Calculated properties

| Formula | System | Functional | Remark | ¹⁷O quadrupole coupling C_Q (eQV_zz/h) [MHz] |
|---|---|---|---|---|
| amorphous 4:1:1 indium-gallium-zinc oxide | O atom (bonded to 4 In at 2.10 to 2.22 Å), quenched structure 7, no defects | r²SCAN with semicore states | such values missed their lab check; a learned potential made the glass; the sign means little, as η is near 1 | -2.11 |